Calculated properties

Formula	System	Theory	Remark	Result
alpha-quartz silica	interstitial platinum, minimum-energy configuration at every charge state	r2SCAN	not checked against measurements	relaxation volume (charge 0) 22.7 Å³; slope of the formation energy with tensile biaxial strain in the (001) plane (charge 0) -92 meV/%; slope of the formation energy with tensile strain under uniaxial stress along [100] (charge 0, minimum over orientations) -70 meV/%; slope of the formation energy with tensile strain under uniaxial stress along [100] (charge 0, maximum over orientations) -18 meV/%
Sb substituting for Si at the metastable form of the coincidence interface of Si-terminated NiSi2(111) with O-terminated α-quartz SiO2(0001)	solute on an Si site, 0.7 Å from the interface, 0.88 nm²/solute, 7:4 matched surface cells, rotated 19.1°, SiO2 strained by 2.4%/2.4%	r2SCAN	not checked against measurements; an idealized interface, with no sites tried inside the SiO2; the partner has distorted; the clean interface may be only metastable	segregation energy from a substitutional site in bulk NiSi2 (negative if bound) -1.49 eV
gas-phase electron-impact dissociative ionization SnH2(CO) + e⁻ → CO⁺ + SnH2 + 2e⁻	-	ωB97M-V//ωB97X-D3(BJ)	not checked against measurements	thermochemical threshold energy at 0 K 14.60 eV
gaseous InMe(NiPr2)⁺	cation of: (diisopropylamido)(methyl)indium	ωB97M-V//ωB97X-D3(BJ)	-	ground-state spin multiplicity 1
decomposition of surface-bound CCHCHC to surface-bound CCHCC and hydrogen adatom on Mo(110)	-	r2SCAN+rVV10//rev-vdW-DF2	not checked against measurements	reaction energy (each species adsorbed separately) -0.05 eV
(0001) face of beta-Si3N4 carrying 6.0 NH2 sites and 6.0 NH sites per nm²	band of the twist of NH2 bonded to Hf and Si (mixed with the wag of NH2 bonded to Hf and Si; 2 modes per cell) at the reacting site before the step N-HfCl3* + NH3 → N-HfCl2(NH2)* + HCl (earlier: HfCl4 binds at N-H and loses Cl as HCl), cell area 1.5 nm²	r2SCAN+rVV10	such values missed their lab check in r2SCAN+rVV10	harmonic wavenumber of the band's lowest mode 964 cm-1; harmonic wavenumber of the band's highest mode 978 cm-1
HfO2(001) (monoclinic, fluorinated, bridging F: 7.6 nm⁻²)	surface Hf atom (bonded to 4 O and 2 F, and to O of the adsorbate; 1.0 Å below the adsorbate-free surface's top heavy atom) beside intact adsorbed MeOH, adsorbed at a surface density of 0.95 × 10¹⁴ per cm²	HSE06 ΔSCF on r2SCAN+rVV10 geometries	its lab check passed, but had no case like this; one of several forms of this termination; the surface is metastable, as it has a lower form; its calibration, in a metal, may not carry over; less sure for a transition metal in a compound	core-level Hf 4f7/2 binding energy (from the vacuum level of the adsorbate-free surface, calibrated to one measured line) 22.75 eV
diamond cubic silicon	interstitial arsenic, total spin moment of 1 μB in the 0 charge state and 0 μB in the -1 charge state	HISS	this method missed its lab check	transition level above valence band (0/-1) 1.03 eV; transition level below conduction band (0/-1) 0.39 eV